Formula & Case & Theory & Remark & Result \\
\hline
gaseous AlEt3(CO) & - & PBE0-D3(BJ) & - & permanent electric dipole moment 1.25 D; E(HOMO) -6.78 eV; computed ΔE$_{HOMO}$-LUMO 4.88 eV; zero-point energy (ZPE) 526.3 kJ/mol; S°_298 497 J/(mol K); wavenumber of the strongest IR-active mode in the harmonic approximation 2250 cm-1 \\
gaseous HfCl(OH) & name: chloro(hydroxo)hafnium & ωB97M-V without VV10//ωB97X-D3(BJ) & the spin-orbit correction may lower a closed shell slightly too much & net dipole moment 2.71 D \\
gaseous GeH3(vinyl) & - & PBE0-D3(BJ) & - & permanent electric dipole moment 0.58 D; E(HOMO) -7.93 eV; computed ΔE$_{HOMO}$-LUMO 7.56 eV; zero-point energy (ZPE) 171.3 kJ/mol; S°_298 299 J/(mol K); wavenumber of the strongest IR-active mode in the harmonic approximation 2140 cm-1 \\
gaseous BHMe2 & - & PBE0-D3(BJ) & - & permanent electric dipole moment 0.44 D; E(HOMO) -8.64 eV; computed ΔE$_{HOMO}$-LUMO 8.03 eV; zero-point energy (ZPE) 221.5 kJ/mol; S°_298 289 J/(mol K); wavenumber of the strongest IR-active mode in the harmonic approximation 1331 cm-1 \\
gaseous LaCp2(iBu) & - & PBE0-D3(BJ) & - & permanent electric dipole moment 2.55 D; E(HOMO) -5.48 eV; computed ΔE$_{HOMO}$-LUMO 4.28 eV; zero-point energy (ZPE) 750.1 kJ/mol; S°_298 556 J/(mol K); wavenumber of the strongest IR-active mode in the harmonic approximation 784 cm-1 \\
gaseous WClBr3 & name: tribromochlorotungsten & ωB97M-V without VV10//ωB97X-D3(BJ) & - & net dipole moment 0.05 D \\
gaseous HfOF2 & name: difluorooxohafnium & ωB97M-V without VV10//ωB97X-D3(BJ) & - & net dipole moment 4.58 D \\
gaseous Pt(MeCp)(CH3)3 & - & ωB97X-D3(BJ) & - & net dipole moment 1.75 D \\